Simulation summary

Within r²SCAN, tetragonal La2CoPt3As4 (space group No. 115) is found to have a minimum Pt–As interatomic distance of 2.50 angstrom, a minimum Co–As interatomic distance of 2.55 angstrom and a minimum La–Co interatomic distance of 3.29 angstrom.

Within r2SCAN+rVV10, triclinic C8H4FN3O3 (space group No. 2) is found to have an electric field gradient Vzz at F of 28.0 ×10²¹ V/m² and an EFG asymmetry parameter η at the F site of 0.30.

monoclinic K2PoBr6 (space group No. 14) was studied in r2SCAN+rVV10, where its calculated direct gap Eg^dir equals 3.16 eV and its bandgap calculated with spin–orbit coupling (SOC) equals 1.99 eV.

Within r2SCAN+U, tetragonal Mg30CoFeO32 (space group No. 123) is found to have a minimum Co–O interatomic distance of 2.07 angstrom, a minimum Mg–O interatomic distance of 2.07 angstrom and a minimum Fe–O interatomic distance of 2.13 angstrom.

trigonal KPuTiO6 (space group No. 163) was studied in HSE06, where its calculated band gap equals 3.1 eV.

tetragonal Sr2Pd3AuSi4 (space group No. 115) was studied in r²SCAN, where its volume per atom equals 19 Å^3/atom.

Within r²SCAN, triclinic Yb2Pd(BO3)2 (space group No. 2) is found to have a largest sphere-integrated spin magnetisation of 0.70 μB.

Within r2SCAN+U, orthorhombic Ni2MnIrO8 (space group No. 65) is found to have a ħω_p (intraband, unscreened) of 2.14 eV, a smallest principal value of unscreened ħω_p of 1.79 eV, a lowest bulk plasmon energy of 7.87 eV, a solar absorptance αs (opaque) of 62 %, a fraction of daylight transmitted by a 10-nm-thick film of 49 % and a width of the photon-energy range with hyperbolic dispersion of 0.00 eV.

hexagonal Y3Sc2Ge3 (space group No. 193) was studied in r²SCAN, where its electron count per formula unit in the interstitial region equals 0.46.

cubic PdIr5S8 (space group No. 216) was studied in r²SCAN, where its Im ε_inter at ħω = 0.5 eV equals 75, its Im ε_inter at ħω = 0.75 eV equals 33, its Im ε_inter at ħω = 1 eV equals 11, its Im ε_inter at ħω = 1.25 eV equals 5.9, its Im ε_inter at ħω = 1.5 eV equals 4.8 and its Im ε_inter at ħω = 2 eV equals 8.5.

Within r²SCAN, Hf3Cu8 (space group Pnma) is found to have a calculated band gap of 0.0 eV.

monoclinic NiAu5Ga4 (space group No. 12) was studied in r²SCAN, where its occupation n_4p per Ga atom equals 2.2 and its band center ε_4p − EF of occupied Ga states equals -3.99 eV.